Relaxed structures from a DFT study of Al on Zn's site near the interface of amorphous Al2O3 on amorphous InGaZn4O7

They can include metastable forms and reference structures, such as a clean host or a free molecule. Learned potentials proposed many of the starting structures, and made any amorphous part.

A periodic cell (Al53Ga11In11O155Zn43, charge +1), relaxed in r2SCAN:
273
Lattice="11 0 0 0 11 0 0 0 25.5228" pbc="T T T"
O 2.178 0.306 0.043
Zn 3.572 4.386 0.049
Al 3.619 1.339 0.07
Zn 0.55 1.321 0.18
O 5.518 3.882 0.18
O 8.558 7.742 0.176
Al 10.677 4.577 0.346
Zn 2.278 6.933 0.329
Zn 10.523 7.901 0.422
Zn 5.089 8.626 0.375
Ga 6.653 0.495 0.51
O 7.003 9.723 0.576
In 7.55 5.813 0.655
O 3.206 8.822 0.791
Zn 8.622 2.308 1.418
O 2.984 5.595 1.448
O 6.006 7.193 1.46
O 3.962 1.841 1.738
O 10.428 1.554 1.833
O 6.887 1.349 2.129
O 7.757 3.99 2.066
O 10.84 4.467 2.144
O 0.853 7.605 2.103
In 7.756 8.458 2.108
In 5.709 3.171 2.277
Zn 4.45 6.501 2.393
Zn 1.335 5.712 2.566
O 8.7 6.618 2.605
Zn 2.342 8.886 2.603
Zn 10.701 10.89 2.78
O 9.53 9.37 2.961
Ga 3.034 0.93 3.067
O 1.652 10.66 3.089
Zn 0.331 2.769 3.162
O 4.819 4.821 3.32
Zn 10.446 7.663 3.519
In 8.957 4.806 3.631
O 3.784 7.908 3.631
O 6.953 9.636 3.623
O 2.153 2.406 3.838
Zn 6.297 0.618 3.863
O 4.381 10.957 3.868
O 5.6 2.469 4.403
O 1.92 5.468 4.45
Zn 5.294 8.927 4.378
Ga 8.629 10.002 4.613
O 10.2 3.343 4.712
In 3.37 3.857 4.693
O 10.214 0.173 4.797
Zn 5.739 5.67 4.789
O 0.864 8.369 4.867
Zn 2.542 7.319 5.045
O 9.944 6.272 5.063
Zn 0.972 10.31 5.202
O 7.565 4.999 5.273
O 6.304 7.338 5.484
O 7.59 0.28 5.553
Zn 4.221 0.408 5.735
In 0.359 4.806 5.763
O 8.879 8.595 5.76
Ga 8.094 6.836 5.887
Zn 9.477 1.577 5.954
O 4.655 4.609 6.104
O 2.403 0.176 6.232
In 6.494 3.218 6.178
O 5.27 9.733 6.211
In 10.694 7.91 6.608
O 1.853 3.582 6.65
O 3.206 7.774 6.811
Al 6.533 10.778 6.899
Zn 1.559 1.655 7.039
O 5.486 1.275 7.052
O 8.228 2.458 7.142
Zn 5.195 7.992 7.085
O 0.572 6.149 7.44
O 0.672 9.49 7.476
O 10.742 1.507 7.601
Zn 2.654 9.575 7.556
O 8.704 6.928 7.72
Zn 4.707 5.086 7.995
O 6.279 4.027 8.19
Zn 2.335 6.773 8.216
O 6.961 9.996 8.408
Ga 2.002 3.842 8.52
O 5.609 6.78 8.493
Zn 4.261 1.173 8.603
Zn 9.749 2.89 8.562
Zn 0.038 10.874 8.659
Zn 7.052 2.373 8.825
Zn 7.331 5.657 8.826
O 2.606 2.125 8.862
O 3.881 10.278 8.895
Zn 10.266 5.729 8.975
O 3.134 5.144 9.111
In 8.345 8.588 9.117
O 8.803 4.489 9.329
O 0.423 4.001 9.417
O 9.559 10.151 9.733
O 2.356 7.783 9.801
O 5.707 1.427 9.933
O 8.601 2.064 10.078
Zn 5.726 10.297 10.112
O 10.448 7.169 10.239
O 1.206 10.992 10.239
O 7.54 7.146 10.37
Zn 5.532 7.299 10.368
In 2.877 9.629 10.706
Ga 8.593 0.395 10.838
In 2.162 1.722 10.982
Ga 1.095 7.295 11.03
Ga 8.441 3.702 11.117
Zn 3.48 5.132 11.245
O 4.801 8.868 11.224
O 6.615 3.938 11.321
Ga 5.42 2.511 11.39
Zn 0.431 4.426 11.387
Zn 10.817 10.011 11.426
O 7.215 10.367 11.351
O 3.712 3.212 11.466
Zn 8.984 6.989 11.712
O 3.533 0.344 11.79
O 9.621 4.973 11.82
O 4.964 6.172 11.917
O 1.723 5.804 12.018
O 1.229 8.833 12.031
O 9.814 0.459 12.193
O 0.744 2.69 12.158
O 9.428 8.676 12.632
Zn 6.48 5.325 12.768
O 8.46 2.663 12.864
Zn 4.764 7.868 12.977
Zn 7.769 9.594 13.035
O 5.656 1.652 13.112
Ga 10.198 2.023 13.145
Al 4.15 0.55 13.405
O 8.014 6.264 13.581
Zn 0.031 8.599 13.687
Zn 9.68 5.313 13.779
O 3.032 7.549 13.859
Al 2.02 6.094 14.021
Ga 7.128 2.445 14.11
Zn 1.592 2.704 14.144
Zn 4.328 3.278 14.079
O 6.361 8.343 14.095
O 2.738 4.447 14.204
O 0.23 6.684 14.204
O 3.211 1.679 14.266
O 6.197 4.096 14.323
O 4.247 9.998 14.316
O 0.223 1.269 14.418
O 10.515 3.742 14.376
O 7.221 10.66 14.597
O 1.256 9.639 14.819
Al 2.876 8.934 14.933
Al 7.588 7.327 14.963
Al 5.802 9.779 15.252
Al 0.381 0.009 15.548
O 7.811 1.909 15.753
O 9.074 7.83 15.822
O 9.725 10.43 15.944
Al 8.143 0.2 15.97
O 4.351 5.708 16
O 1.821 6.022 15.963
Al 0.181 6.728 16.038
O 4.597 3.259 16.145
Al 10.756 3.778 16.1
Al 2.961 4.458 16.135
Al 5.904 4.795 16.054
O 1.497 3.268 16.241
O 6.83 6.389 16.22
O 5.332 0.171 16.545
O 10.108 5.425 16.573
O 3.2 8.428 16.581
O 6.389 8.914 16.694
O 7.399 4.166 16.977
Al 9.742 8.976 16.964
O 0.919 0.537 17.056
Al 4.841 1.795 17.099
O 0.344 8.205 17.058
O 9.854 2.868 17.239
Al 3.525 6.506 17.407
Al 1.62 2.007 17.518
Al 7.963 2.541 17.526
Al 8.555 5.378 17.535
O 7.743 0.038 17.717
Al 6.431 7.471 17.794
Al 1.935 8.665 17.822
O 3.289 1.548 17.931
O 3.066 4.741 17.92
Al 6.087 10.259 17.972
O 6.167 2.343 18.199
O 5.037 6.559 18.431
O 7.793 6.612 18.563
O 2.431 7.209 18.624
O 9.479 9.437 18.664
O 2.223 10.044 18.84
O 1.096 2.947 18.916
O 8.786 1.914 19.101
Al 10.202 3.08 19.101
O 9.179 4.584 19.088
O 5.982 8.831 19.074
Al 8.943 0.151 19.239
Al 3.328 0.358 19.246
O 5.089 0.143 19.319
Al 2.508 4.188 19.473
Al 5.743 3.102 19.717
O 3.941 3.111 20.101
O 6.458 4.696 20.054
O 1.139 5.296 20.071
Al 8.188 5.626 20.149
Al 5.195 5.936 20.079
O 0.729 8.412 20.148
Al 10.001 8.507 20.061
O 10.676 0.256 20.265
Al 2.024 6.966 20.332
Al 1.185 10.146 20.419
O 9.342 6.993 20.471
O 3.573 5.584 20.639
Al 5.039 8.651 20.569
O 7.755 10.812 20.557
O 2.448 0.432 20.791
Al 6.102 0.348 20.85
O 10.537 3.033 20.945
O 3.308 8.344 20.983
O 5.905 2.071 21.147
O 5.853 7.164 21.191
Al 0.573 4.366 21.428
O 9.519 9.188 21.649
Al 10.745 1.432 21.673
O 5.297 9.994 21.663
Al 4.256 2.632 21.844
O 8.368 5.546 22.028
O 2.187 3.761 22.061
O 1.829 6.639 22.146
Al 9.027 7.295 22.193
Al 8.403 10.488 22.229
O 0.957 10.064 22.361
O 9.236 1.13 22.53
Al 3.285 5.337 22.511
Al 2.353 0.318 22.581
O 3.961 1.153 22.782
O 4.71 4.08 22.823
Al 2.969 8.075 22.751
O 6.839 0.321 23.014
O 1.067 1.609 22.954
O 10.787 4.815 22.972
O 7.63 7.93 23.012
Al 5.968 7.219 23.082
O 4.205 6.832 23.169
Al 8.955 4.578 23.34
O 10.43 7.494 23.29
O 7.55 3.378 23.406
Al 10.615 9.313 23.371
Al 5.071 10.575 23.391
O 3.256 9.853 23.504
Al 7.902 1.659 23.558
Al 0.81 6.355 23.658
Al 1.647 3.258 23.785
O 8.963 9.945 23.9
Al 6.036 4.211 24.003
O 2.285 5.093 24.106
O 5.752 8.866 24.098
O 6.519 5.879 24.221
O 1.931 7.87 24.23
Al 7.699 8.885 24.551
O 3.012 2.726 24.791
Al 2.12 9.568 25.021
O 5.049 0.413 25.101
O 0.388 3.155 25.113
O 9.069 4.734 25.129
O 0.295 9.548 25.093
O 8.025 1.476 25.286
O 0.346 6.143 25.438

A periodic cell (Al53Ga11In11O155Zn43, charge +2, net moment 1 μB), relaxed in r2SCAN:
273
Lattice="11 0 0 0 11 0 0 0 25.5228" pbc="T T T"
O 2.17 0.307 0.036
Al 3.612 1.34 0.068
Zn 3.567 4.386 0.052
Zn 0.544 1.324 0.181
O 5.516 3.888 0.176
O 8.548 7.739 0.175
Zn 2.262 6.936 0.332
Al 10.669 4.578 0.351
Zn 10.512 7.9 0.427
Zn 5.081 8.627 0.38
Ga 6.639 0.491 0.514
O 6.987 9.718 0.58
In 7.539 5.809 0.653
O 3.196 8.821 0.786
Zn 8.613 2.306 1.411
O 2.978 5.596 1.445
O 6.001 7.191 1.458
O 3.957 1.844 1.734
O 10.419 1.555 1.831
O 6.879 1.347 2.13
O 7.753 3.988 2.063
O 10.834 4.468 2.149
O 0.852 7.601 2.101
In 7.749 8.453 2.111
In 5.707 3.17 2.272
Zn 4.445 6.499 2.389
Zn 1.335 5.705 2.57
O 8.701 6.617 2.608
Zn 2.341 8.883 2.6
Zn 10.681 10.889 2.768
O 9.527 9.362 2.968
Ga 3.031 0.931 3.06
O 1.643 10.661 3.081
Zn 0.328 2.765 3.162
O 4.822 4.821 3.315
Zn 10.446 7.656 3.513
In 8.957 4.802 3.627
O 3.782 7.906 3.629
O 6.953 9.631 3.629
O 2.149 2.4 3.843
Zn 6.293 0.614 3.862
O 4.373 10.952 3.861
O 5.581 2.466 4.405
Zn 5.29 8.925 4.374
O 1.924 5.46 4.452
Ga 8.628 9.995 4.622
O 10.199 3.341 4.715
In 3.382 3.848 4.682
O 10.214 0.17 4.798
Zn 5.745 5.67 4.782
O 0.874 8.374 4.863
Zn 2.547 7.309 5.042
O 9.946 6.279 5.068
Zn 0.992 10.32 5.144
O 7.568 4.993 5.271
O 6.312 7.335 5.483
O 7.586 0.281 5.551
Zn 4.214 0.41 5.725
In 0.361 4.801 5.761
O 8.877 8.602 5.792
Ga 8.102 6.83 5.887
Zn 9.473 1.573 5.953
O 4.656 4.61 6.1
O 2.393 0.167 6.23
In 6.492 3.218 6.175
O 5.259 9.729 6.211
In 10.711 7.911 6.597
O 1.843 3.571 6.664
O 3.209 7.757 6.813
Al 6.524 10.777 6.892
O 5.479 1.273 7.048
Zn 1.546 1.648 7.03
O 8.227 2.456 7.145
Zn 5.196 7.98 7.074
O 0.575 6.139 7.446
O 0.691 9.44 7.537
Zn 2.663 9.568 7.534
O 10.737 1.494 7.613
O 8.698 6.902 7.726
Zn 4.707 5.087 7.984
O 6.277 4.02 8.195
Zn 2.33 6.777 8.225
O 6.957 10.006 8.408
Ga 1.991 3.837 8.524
O 5.611 6.777 8.493
Zn 4.251 1.165 8.586
Zn 9.746 2.88 8.566
Zn 0.033 10.855 8.656
Zn 7.052 2.36 8.816
Zn 7.332 5.643 8.82
O 2.61 2.127 8.889
O 3.874 10.273 8.89
Zn 10.268 5.721 8.965
O 3.139 5.127 9.119
In 8.328 8.576 9.08
O 8.809 4.48 9.346
O 0.428 3.992 9.451
O 9.554 10.12 9.739
O 2.405 7.732 9.845
O 5.697 1.42 9.923
O 8.602 2.051 10.085
Zn 5.728 10.295 10.103
O 1.196 10.982 10.246
O 10.471 7.136 10.255
O 7.543 7.147 10.37
Zn 5.534 7.301 10.363
In 2.87 9.624 10.69
Ga 8.594 0.376 10.828
In 2.151 1.719 10.978
Ga 1.111 7.271 11.042
Ga 8.444 3.695 11.118
Zn 3.492 5.135 11.191
O 4.799 8.874 11.215
O 6.617 3.92 11.326
Ga 5.425 2.492 11.378
Zn 0.411 4.418 11.412
Zn 10.819 9.983 11.412
O 7.207 10.372 11.359
O 3.727 3.219 11.559
Zn 8.992 6.981 11.69
O 3.502 0.339 11.798
O 9.604 4.976 11.853
O 4.958 6.168 11.919
O 1.22 8.812 12.039
O 1.732 5.783 12.055
O 9.806 0.414 12.203
O 0.74 2.672 12.184
O 9.41 8.619 12.691
Zn 6.469 5.303 12.757
O 8.464 2.643 12.868
Zn 4.746 7.882 12.949
Zn 7.771 9.602 13.034
O 5.646 1.618 13.097
Ga 10.186 1.984 13.136
Al 4.125 0.555 13.405
O 7.961 6.226 13.639
Zn 0.042 8.576 13.693
Zn 9.657 5.331 13.812
Zn 4.301 3.297 13.942
O 3.038 7.561 13.871
Al 2.051 6.094 13.98
Ga 7.119 2.381 14.09
Zn 1.568 2.677 14.143
O 6.316 8.379 14.076
O 3.209 1.703 14.276
O 6.177 4.036 14.308
O 2.754 4.459 14.259
O 0.28 6.67 14.289
O 4.216 10.021 14.334
O 10.534 3.771 14.378
O 0.161 1.283 14.478
O 7.204 10.681 14.592
O 1.243 9.648 14.818
Al 7.475 7.333 14.942
Al 2.863 8.95 14.94
Al 5.775 9.815 15.251
Al 0.333 10.979 15.564
O 7.819 1.909 15.755
O 8.857 7.758 15.946
O 9.685 10.353 15.92
Al 8.133 0.191 15.975
Al 5.913 4.68 16.033
O 4.45 5.8 15.961
O 1.964 6.028 16.023
Al 10.756 3.747 16.093
Al 0.324 6.677 16.106
O 4.572 3.302 16.155
Al 2.935 4.377 16.154
O 6.533 6.42 16.162
O 1.487 3.233 16.253
O 5.329 0.212 16.539
O 10.222 5.416 16.635
O 3.156 8.436 16.594
O 6.31 8.932 16.698
O 7.479 4.235 16.908
O 0.304 8.192 17.042
Al 9.667 8.915 16.973
O 0.852 0.514 17.081
Al 4.822 1.815 17.101
O 9.838 2.898 17.258
Al 3.468 6.537 17.386
Al 1.588 1.968 17.538
Al 7.968 2.562 17.508
Al 8.686 5.345 17.596
O 7.729 0.039 17.716
Al 6.378 7.509 17.822
Al 1.89 8.685 17.843
O 3.269 1.541 17.919
O 3.107 4.741 17.904
Al 6.07 10.284 17.978
O 6.167 2.42 18.158
O 4.976 6.604 18.44
O 7.771 6.587 18.464
O 2.362 7.199 18.611
O 9.458 9.441 18.659
O 1.092 2.949 18.912
O 2.22 10.056 18.85
O 8.767 1.921 19.092
Al 10.201 3.066 19.132
O 9.186 4.586 19.149
O 5.984 8.854 19.089
Al 8.93 0.155 19.24
O 5.095 0.185 19.315
Al 3.327 0.371 19.263
Al 2.513 4.199 19.471
Al 5.736 3.111 19.714
O 6.438 4.718 20.032
O 3.934 3.106 20.084
O 1.121 5.285 20.064
Al 5.158 5.946 20.073
O 0.701 8.419 20.134
Al 9.971 8.531 20.067
Al 8.138 5.631 20.163
O 10.661 0.26 20.259
Al 1.995 6.965 20.332
O 9.233 7.043 20.439
Al 1.17 10.154 20.427
O 3.544 5.573 20.625
Al 5.025 8.652 20.574
O 7.748 10.814 20.558
O 2.432 0.446 20.795
Al 6.102 0.361 20.88
O 10.542 3.015 20.955
O 3.289 8.337 20.97
O 5.902 2.09 21.142
O 5.84 7.161 21.181
Al 0.574 4.353 21.432
Al 10.741 1.417 21.69
O 9.515 9.199 21.658
O 5.272 9.999 21.657
Al 4.239 2.641 21.842
O 8.373 5.546 22.024
O 2.191 3.751 22.057
O 1.813 6.636 22.138
Al 9.004 7.301 22.188
Al 8.392 10.489 22.234
O 0.94 10.075 22.356
O 9.226 1.128 22.535
Al 3.273 5.336 22.514
Al 2.346 0.324 22.587
Al 2.953 8.075 22.746
O 3.957 1.156 22.773
O 4.705 4.09 22.811
O 6.82 0.331 22.987
O 1.06 1.61 22.965
O 10.784 4.806 22.97
O 7.611 7.937 23.006
Al 5.954 7.221 23.084
O 4.192 6.834 23.153
Al 8.952 4.576 23.342
O 10.417 7.49 23.272
O 7.543 3.382 23.399
Al 10.6 9.312 23.373
Al 5.054 10.573 23.391
O 3.24 9.855 23.497
Al 7.887 1.664 23.555
Al 0.798 6.353 23.657
Al 1.642 3.261 23.791
O 8.945 9.946 23.905
Al 6.028 4.215 23.999
O 2.276 5.093 24.101
O 5.735 8.868 24.095
O 6.511 5.883 24.213
O 1.919 7.868 24.223
Al 7.686 8.881 24.555
O 3.014 2.729 24.784
Al 2.108 9.567 25.02
O 5.04 0.412 25.096
O 0.387 3.16 25.12
O 9.062 4.732 25.129
O 0.283 9.543 25.089
O 8.004 1.474 25.281
O 0.335 6.144 25.434

A periodic cell (Al53Ga11In11O155Zn43, charge +3), relaxed in r2SCAN:
273
Lattice="11 0 0 0 11 0 0 0 25.5228" pbc="T T T"
O 2.176 0.306 0.052
Al 3.618 1.34 0.065
Zn 3.569 4.376 0.055
Zn 0.555 1.333 0.182
O 5.517 3.89 0.178
O 8.556 7.745 0.188
Zn 2.298 6.914 0.3
Al 10.676 4.58 0.351
Zn 10.524 7.896 0.425
Zn 5.091 8.632 0.382
Ga 6.649 0.497 0.503
O 6.996 9.723 0.587
In 7.543 5.819 0.653
O 3.204 8.812 0.785
Zn 8.614 2.321 1.396
O 2.983 5.593 1.451
O 6.008 7.201 1.475
O 3.96 1.852 1.732
O 10.42 1.564 1.829
O 6.885 1.355 2.119
O 7.753 4.002 2.06
O 0.843 7.609 2.113
In 7.75 8.466 2.122
O 10.833 4.472 2.153
In 5.711 3.176 2.267
Zn 4.448 6.5 2.392
Zn 1.332 5.718 2.56
O 8.701 6.635 2.634
Zn 2.342 8.878 2.586
Zn 10.668 10.894 2.749
Ga 3.031 0.938 3.05
O 9.525 9.369 2.991
O 1.641 10.664 3.069
Zn 0.318 2.771 3.169
O 4.816 4.817 3.325
Zn 10.442 7.653 3.515
In 8.952 4.807 3.627
O 3.784 7.911 3.635
O 6.96 9.659 3.655
Zn 6.291 0.617 3.842
O 2.143 2.397 3.848
O 4.366 10.959 3.869
O 5.618 2.454 4.398
Zn 5.287 8.935 4.373
O 1.91 5.476 4.457
Ga 8.641 9.998 4.641
O 10.186 3.348 4.724
In 3.356 3.866 4.678
O 10.224 0.18 4.801
Zn 5.744 5.675 4.781
O 0.88 8.394 4.875
Zn 2.548 7.321 5.047
O 9.937 6.299 5.083
Zn 1.023 10.343 5.08
O 7.565 4.995 5.278
O 6.315 7.339 5.486
O 7.621 0.296 5.598
Zn 4.207 0.413 5.731
In 0.347 4.811 5.764
O 8.871 8.621 5.837
Ga 8.108 6.833 5.892
Zn 9.442 1.544 5.97
O 4.652 4.599 6.096
O 2.384 0.15 6.24
In 6.486 3.227 6.161
O 5.265 9.736 6.215
In 10.722 7.935 6.598
O 1.825 3.562 6.654
O 3.213 7.76 6.827
Al 6.521 10.782 6.911
Zn 1.517 1.639 7.014
O 5.473 1.279 7.062
Zn 5.197 7.977 7.067
O 8.218 2.469 7.163
O 0.564 6.152 7.448
Zn 2.658 9.566 7.546
O 10.707 1.473 7.613
O 0.704 9.394 7.636
O 8.673 6.89 7.74
Zn 4.68 5.079 7.978
O 6.268 4.029 8.191
Zn 2.312 6.783 8.237
O 6.929 10.003 8.43
Ga 1.977 3.824 8.515
O 5.6 6.765 8.492
Zn 4.235 1.182 8.595
Zn 9.752 2.887 8.579
Zn 0.018 10.846 8.673
Zn 7.027 2.367 8.818
Zn 7.312 5.647 8.823
O 2.566 2.099 8.876
O 3.855 10.286 8.922
Zn 10.243 5.738 8.951
O 3.117 5.12 9.109
In 8.32 8.574 9.075
O 8.784 4.489 9.339
O 0.392 3.986 9.409
O 9.525 10.129 9.746
O 5.689 1.426 9.934
O 2.411 7.719 9.871
O 8.582 2.06 10.072
Zn 5.7 10.303 10.111
O 10.448 7.136 10.266
O 1.163 10.969 10.287
O 7.526 7.151 10.37
Zn 5.513 7.291 10.362
In 2.853 9.609 10.717
Ga 8.564 0.39 10.821
In 2.148 1.712 10.989
Ga 1.093 7.263 11.048
Ga 8.418 3.687 11.122
Zn 3.471 5.129 11.22
O 4.801 8.87 11.222
O 6.595 3.93 11.329
Ga 5.399 2.506 11.393
Zn 0.407 4.41 11.375
Zn 10.779 9.982 11.439
O 7.174 10.389 11.367
O 3.694 3.206 11.483
Zn 8.972 6.973 11.698
O 3.511 0.326 11.8
O 9.6 4.951 11.828
O 4.952 6.173 11.916
O 1.709 5.772 12.038
O 1.198 8.816 12.04
O 9.78 0.436 12.191
O 0.721 2.676 12.158
O 9.424 8.682 12.627
Zn 6.466 5.319 12.767
O 8.443 2.637 12.86
Zn 4.764 7.87 12.976
Zn 7.752 9.606 13.033
O 5.622 1.654 13.125
Ga 10.182 2.006 13.139
Al 4.128 0.535 13.414
O 8.011 6.27 13.567
Zn 0.023 8.583 13.708
Zn 9.667 5.295 13.782
O 3.028 7.535 13.856
Al 2.009 6.075 13.999
Ga 7.115 2.424 14.111
Zn 1.572 2.699 14.135
Zn 4.321 3.262 14.073
O 6.364 8.362 14.078
O 2.729 4.428 14.208
O 0.216 6.671 14.204
O 3.187 1.669 14.277
O 6.189 4.087 14.324
O 4.237 9.987 14.327
O 0.219 1.245 14.407
O 10.504 3.72 14.379
O 7.213 10.684 14.588
O 1.257 9.625 14.833
Al 2.876 8.913 14.942
Al 7.57 7.331 14.952
Al 5.802 9.794 15.256
Al 0.369 10.989 15.547
O 7.816 1.915 15.754
O 9.054 7.804 15.82
O 9.714 10.408 15.932
Al 8.14 0.202 15.971
O 4.334 5.685 16.011
O 1.815 6.008 15.953
Al 0.181 6.717 16.039
O 4.58 3.253 16.141
Al 10.75 3.764 16.103
Al 2.928 4.447 16.123
Al 5.904 4.78 16.053
O 1.485 3.251 16.241
O 6.73 6.413 16.171
O 5.328 0.17 16.545
O 10.125 5.41 16.58
O 3.187 8.391 16.59
O 6.415 8.927 16.686
O 7.415 4.19 16.97
Al 9.716 8.957 16.967
O 0.874 0.554 17.066
Al 4.833 1.788 17.103
O 0.327 8.196 17.052
O 9.845 2.874 17.255
Al 3.511 6.524 17.4
Al 1.616 2.013 17.538
Al 7.955 2.537 17.527
Al 8.613 5.34 17.578
O 7.741 0.06 17.715
Al 6.418 7.471 17.777
Al 1.909 8.649 17.834
O 3.279 1.537 17.927
O 3.04 4.742 17.912
Al 6.093 10.265 17.979
O 6.16 2.369 18.184
O 5.028 6.543 18.419
O 7.797 6.604 18.513
O 2.415 7.195 18.627
O 9.462 9.441 18.657
O 2.204 10.059 18.807
O 1.097 2.956 18.925
O 8.771 1.923 19.109
Al 10.2 3.072 19.128
O 9.189 4.585 19.125
O 5.952 8.821 19.055
Al 8.938 0.158 19.247
O 5.1 0.156 19.32
Al 3.335 0.351 19.25
Al 2.513 4.197 19.505
Al 5.75 3.106 19.72
O 6.46 4.705 20.047
O 3.947 3.114 20.091
O 1.126 5.3 20.072
Al 5.186 5.937 20.078
O 0.715 8.418 20.12
Al 9.983 8.518 20.058
Al 8.168 5.624 20.166
O 10.667 0.264 20.255
Al 2.004 6.968 20.336
Al 1.168 10.152 20.418
O 9.289 7.016 20.455
O 3.562 5.578 20.628
Al 5.029 8.65 20.566
O 7.749 10.801 20.553
O 2.445 0.42 20.782
Al 6.106 0.353 20.88
O 10.538 3.027 20.955
O 3.292 8.346 20.967
O 5.91 2.082 21.147
O 5.847 7.165 21.183
Al 0.564 4.367 21.434
O 9.521 9.193 21.65
Al 10.741 1.426 21.683
O 5.281 9.989 21.659
Al 4.26 2.637 21.846
O 8.373 5.55 22.032
O 2.184 3.768 22.051
O 1.82 6.642 22.141
Al 9.016 7.303 22.193
Al 8.398 10.484 22.231
O 0.948 10.067 22.35
O 9.228 1.126 22.525
Al 3.28 5.34 22.513
Al 2.352 0.319 22.576
Al 2.956 8.086 22.744
O 3.961 1.152 22.767
O 4.708 4.091 22.815
O 6.826 0.326 22.988
O 1.069 1.609 22.951
O 10.785 4.816 22.976
O 7.622 7.939 23.011
Al 5.962 7.229 23.084
O 4.196 6.845 23.151
Al 8.953 4.58 23.348
O 10.422 7.494 23.284
O 7.546 3.385 23.402
Al 10.609 9.314 23.371
Al 5.062 10.571 23.392
Al 7.891 1.665 23.545
O 3.245 9.857 23.5
Al 0.8 6.356 23.657
Al 1.646 3.26 23.782
O 8.957 9.946 23.903
Al 6.032 4.218 24.001
O 2.287 5.098 24.105
O 5.746 8.871 24.101
O 6.511 5.888 24.22
O 1.923 7.873 24.223
Al 7.697 8.884 24.559
O 3.016 2.725 24.777
Al 2.117 9.57 25.024
O 5.045 0.413 25.095
O 0.393 3.163 25.115
O 9.066 4.737 25.135
O 0.292 9.542 25.091
O 8.016 1.475 25.273
O 0.349 6.145 25.44
